Within B3LYP-D4/C-PCM, the TS2 structure on the Si–O cleavage pathway of SiF₃-OSiH₃ (a molecular model of SiO₂) reacting with H₃PO₄ in water (3 further explicit waters, etchant at 1 mol/L, associative path; at this point: Si-O forms) is found to have a Si–O(leaving group) distance of 1.682 Å, a magnitude of the imaginary frequency ν‡ of 61 1/cm, a Si···O distance for the bond being formed of 2.912 Å and an angle between the forming bond and the leaving-group bond of 75 deg. Within B3LYP-D4/C-PCM, the fourth transition state in the aqueous cleavage of the Si-O bond of SiF3-OSiH3 (a cluster model of SiO2) by water (helped by F⁻) (3 further explicit waters, etchant at 1 mol/L, associative path; at this point: Si-F breaks and H transfer) is found to have a Si–O(leaving group) distance of 1.688 Å and a magnitude of the imaginary frequency ν‡ of 196 1/cm. Within B3LYP-D4/C-PCM, the first transition state in the aqueous cleavage of the Si-O bond of Si(OH)-O at a bridgehead of the cage Si(OSiH2O)3SiH (a cluster model of SiO2) by HF2⁻ (3 further explicit waters, etchant at 1 mol/L, associative path; at this point: Si-F forms) is found to have a Si–O(leaving group) distance of 1.653 Å, a magnitude of the imaginary frequency ν‡ of 121 1/cm, a Si···F distance for the bond being formed of 2.122 Å and an angle between the forming bond and the leaving-group bond of 82 deg. the first intermediate in the aqueous cleavage of the Si-O bond of Si(OH)3-OAl(OH)3⁻ (a cluster model of a silicate of Al) by HF2⁻ (3 further explicit waters, etchant at 1 mol/L, associative path; at this point: adduct) was studied in B3LYP-D4/C-PCM (remark: continuum solvation is poor at so high a charge), where its Si–O(leaving group) distance equals 1.635 Å, its silicon–fluorine distance in the new bond equals 1.801 Å and its angle subtended at the central atom by the added group and the leaving group equals 92 deg. Within ωB97X-D3(BJ), the reactant complex for Si(OCH₃)₃(CH₂CH₂CH₃) + cyclo[OSiH₂OSiH₂OSiH₂OSiH₂] → Si(OCH₃)₂(CH₂CH₂CH₃)(OSiH₂OSiH₂OSiH₂OSiH₂OCH₃) in the gas phase (singlet; second reactant: a molecular model of a siloxane ring of four Si; surface modeled: silica) is found to have a Si-O distance, longer of the reaction's new bonds of 3.58 Å and a bond order from Mayer analysis of the longer Si–O bond formed on going from reactants to products of 0.00. the fifth transition state in the aqueous cleavage of the Si-O bond of Si(OH)F2-OSiH3 (a cluster model of SiO2) by F⁻ (6 further explicit waters, etchant at 1 mol/L, associative path; at this point: Si-O breaks) was studied in B3LYP-D4/C-PCM, where its Si–O(leaving group) distance equals 2.479 Å and its magnitude of the imaginary frequency ν‡ equals 70 1/cm. Within B3LYP-D4/C-PCM, the second transition state in the aqueous cleavage of the Si-O bond of Si(OH)F2-OSiH3 (a cluster model of SiO2) by acetic acid (3 further explicit waters, etchant at 1 mol/L, associative path; at this point: Si-O breaks and 2 H transfers) is found to have a Si–O(leaving group) distance of 2.316 Å and a magnitude of the imaginary frequency ν‡ of 112 1/cm. Within B3LYP-D4/C-PCM, the TS2 structure on the Si–O cleavage pathway of Si(OSiH₃)(OH)₂-OSiH₃ (a molecular model of SiO₂) reacting with HF in water (3 further explicit waters, etchant at 1 mol/L, associative path; at this point: H transfer) is found to have a Si–O(leaving group) distance of 1.815 Å and a magnitude of the imaginary frequency ν‡ of 437 1/cm. the fourth transition state in the aqueous cleavage of the Si-O bond of Si(NH2)(OH)2-OSiH3 (a cluster model of silicon oxynitride) by water (helped by H3PO4) (3 further explicit waters, etchant at 1 mol/L, associative path; at this point: Si-O breaks) was studied in B3LYP-D4/C-PCM, where its Si–O(leaving group) distance equals 2.321 Å and its magnitude of the imaginary frequency ν‡ equals 162 1/cm. Within ωB97X-D3(BJ), the gas-phase reaction Si(OCH3)3(CH2CH2CH3) + Si(OH)(NH2)3 → Si(NH2)3(OSi(OCH3)2(CH2CH2CH3)) + CH3OH (second reactant: a molecular model of a silanol on nitride; surface modeled: silicon nitride) is found to have a Si–O interatomic distance for the bond that reacts in the first reactant of 1.64 Å, a Mayer bond index for the Si-O bond that reacts in the first reactant of 1.21, a Hirshfeld charge of Si in the first reactant of 0.51 e, a length of the reacting H–O bond in the second reactant of 0.96 Å and a MBO(H–O) for the reacting bond in the second reactant of 0.94. the first intermediate species in the splitting of the Si–O linkage of Si(OSiH₃)(OH)₂–OSiH₃ (a molecular cluster model of SiO₂) by HF attack in water (2 further explicit waters, etchant at 1 mol/L, associative path; at this point: adduct) was studied in B3LYP-D4/C-PCM, where its Si–O(leaving group) distance equals 1.795 Å, its silicon–fluorine distance in the new bond equals 1.736 Å and its angle subtended at the central atom by the added group and the leaving group equals 180 deg. Within B3LYP-D4/C-PCM, the first intermediate in the aqueous cleavage of the Si-O bond of Si(OSiH3)(OH)2-OSiH3 (a cluster model of SiO2) by two HF (3 further explicit waters, etchant at 1 mol/L, its parts already together, associative path; at this point: adduct) is found to have a Si–O(leaving group) distance of 1.768 Å, a silicon–fluorine distance in the new bond of 1.740 Å and an angle subtended at the central atom by the added group and the leaving group of 179 deg. Within B3LYP-D4/C-PCM, the third intermediate in the aqueous cleavage of the Si-O bond of Si(OSi(OH)3)(OH)2-OSi(OH)3 (a cluster model of SiO2) by HF with H3O⁺ (3 further explicit waters, etchant at 1 mol/L, its parts already together, associative path; at this point: adduct) is found to have a Si–O(leaving group) distance of 2.011 Å, a silicon–fluorine distance in the new bond of 1.667 Å and an angle subtended at the central atom by the added group and the leaving group of 176 deg. Within B3LYP-D4/C-PCM, the fourth transition state in the aqueous cleavage of the Si-O bond of SiF3-OAs(OH)2 (a cluster model of arsenic-doped oxide) by HF with H3O⁺ (3 further explicit waters, etchant at 1 mol/L, its parts already together, associative path; at this point: Si-O breaks) is found to have a Si–O(leaving group) distance of 3.006 Å and a magnitude of the imaginary frequency ν‡ of 41 1/cm. the second intermediate in the aqueous cleavage of the Si-O bond of Si(OSiH3)F2-OSiH3 (a cluster model of SiO2) by HF with H3PO4 (3 further explicit waters, etchant at 1 mol/L, its parts already together, associative path; at this point: adduct) was studied in B3LYP-D4/C-PCM, where its Si–O(leaving group) distance equals 1.860 Å. Within B3LYP-D4/C-PCM, the fifth transition state in the aqueous cleavage of the Si-O bond of Si(NH2)2(OH)-OSiH3 (a cluster model of silicon oxynitride) by HF (3 further explicit waters, etchant at 1 mol/L, associative path; at this point: Si-O breaks) is found to have a Si–O(leaving group) distance of 2.862 Å and a magnitude of the imaginary frequency ν‡ of 84 1/cm. Within B3LYP-D4/C-PCM, the first transition state in the aqueous cleavage of the Si-O bond of SiF3-OAs(OH)2 (a cluster model of arsenic-doped oxide) by H3PO4 (3 further explicit waters, etchant at 1 mol/L, associative path; at this point: Si-O forms) is found to have a Si–O(leaving group) distance of 1.602 Å, a magnitude of the imaginary frequency ν‡ of 174 1/cm, a Si···O distance for the bond being formed of 2.251 Å and an angle between the forming bond and the leaving-group bond of 85 deg. Within B3LYP-D4/C-PCM, the first transition state in the aqueous cleavage of the Si-O bond of Si(OSiH3)F2-OSiH3 (a cluster model of SiO2) by F⁻ with NH4⁺ (3 further explicit waters, etchant at 1 mol/L, its parts already together, associative path; at this point: Si-F forms) is found to have a Si–O(leaving group) distance of 1.611 Å, a magnitude of the imaginary frequency ν‡ of 167 1/cm, a Si···F distance for the bond being formed of 2.297 Å and an angle between the forming bond and the leaving-group bond of 82 deg. the transition state of the gas-phase reaction CH3CH2OH + Si(OH)(OSiH3)3 → H2O + Si(OSiH3)3(OCH2CH3) (singlet path; second reactant: a molecular model of a lone silanol; surface modeled: silica) was studied in ωB97X-D3(BJ), where its incipient Si–O bond distance equals 1.78 Å and its Mayer bond order of the incipient Si···O bond equals 0.82. INT2 for Si–O cleavage by H₃PO₄ in the SiO₂ cluster model SiF₃-OSi(OH)F₂ in aqueous solution (3 further explicit waters, etchant at 1 mol/L, associative path; at this point: adduct) was studied in B3LYP-D4/C-PCM, where its Si–O(leaving group) distance equals 1.730 Å. the third transition state in the aqueous cleavage of the Si-O bond of Si(OSiH3)(OH)2-OSiH3 (a cluster model of SiO2) by HF (1 further explicit water, etchant at 1 mol/L, associative path; at this point: Si-O breaks) was studied in B3LYP-D4/C-PCM, where its Si–O(leaving group) distance equals 2.269 Å and its magnitude of the imaginary frequency ν‡ equals 146 1/cm. the first intermediate in the aqueous cleavage of the Si-O bond of Si(OH)2F-OSiH3 (a cluster model of SiO2) by water (helped by H2PO4⁻) (3 further explicit waters, etchant at 1 mol/L, associative path; at this point: adduct) was studied in B3LYP-D4/C-PCM, where its Si–O(leaving group) distance equals 1.653 Å. the third transition state in the aqueous cleavage of the Si-O bond of Si(OH)3-OSiH3 (a cluster model of SiO2) by water (helped by H2PO4⁻) (3 further explicit waters, etchant at 1 mol/L, associative path; at this point: Si-O breaks and H transfer) was studied in B3LYP-D4/C-PCM, where its Si–O(leaving group) distance equals 1.879 Å and its magnitude of the imaginary frequency ν‡ equals 606 1/cm. Within B3LYP-D4/C-PCM, the third transition state in the aqueous cleavage of the Si-O bond of Si(OH)3-OB(OH)3⁻ (a cluster model of borosilicate glass) by HF with H3O⁺ (3 further explicit waters, etchant at 1 mol/L, its parts already together, associative path; at this point: H transfer) is found to have a Si–O(leaving group) distance of 1.700 Å and a magnitude of the imaginary frequency ν‡ of 378 1/cm.